First-principles data

HfO<sub>2</sub> (#29), uniaxial ε_[100] = +1%, ε<sub>⊥</sub> = 0; HSE06 hybrid DFT; calculated E<sub>g</sub>: 6.08 eV [experiment: unstrained HfO2 (phase not stated): band gap = 5.68 eV (approximate value)]
HfPtPdAu (#119); r2SCAN meta-GGA; calculated E<sub>g</sub>: 0.00 eV